First-principles data

intermetallic Sc5Mo2 (I4/mmm, tetragonal) | r2SCAN | shear modulus 45 GPa | elastic modulus 114 GPa
Mg8HgZn3Te12 (magnesium mercury zinc telluride) (P1, triclinic) | r2SCAN+rVV10 | shear modulus 15 GPa | elastic modulus 41 GPa
intermetallic Sr3CuAg2 (Pnma, orthorhombic) | r2SCAN+rVV10 | shear modulus 15 GPa | elastic modulus 38 GPa
intermetallic Sc2Ni3Ir (R-3m, rhombohedral) | r2SCAN | shear modulus 69 GPa | elastic modulus 184 GPa
Ca2VWO6 (calcium vanadium tungsten oxide) (P21/c, monoclinic) | r2SCAN | shear modulus 92 GPa | elastic modulus 233 GPa
TiTaSb (titanium tantalum antimonide) (I4/mmm, tetragonal) | LDA | shear modulus 39 GPa | elastic modulus 107 GPa
PdTeSe (P3m1) | r2SCAN+rVV10 | shear modulus 25 GPa | elastic modulus 66 GPa
LaBiO4 (lanthanum bismuth oxide) (C2/c, monoclinic) | r2SCAN | shear modulus 53 GPa | elastic modulus 138 GPa
Sc8ZrN6 (scandium zirconium nitride) (C2/m, monoclinic) | r2SCAN | shear modulus 100 GPa | elastic modulus 242 GPa
TiTa8 (I4/mmm) | PBEsol | shear modulus 60 GPa | elastic modulus 164 GPa
Bi2NiMnO6 (bismuth nickel manganese oxide) (C2/c, monoclinic) | r2SCAN+U+rVV10 | shear modulus 74 GPa | elastic modulus 190 GPa
Sm6MoO12 (samarium molybdenum oxide) (R-3, rhombohedral) | r2SCAN | shear modulus 66 GPa | elastic modulus 172 GPa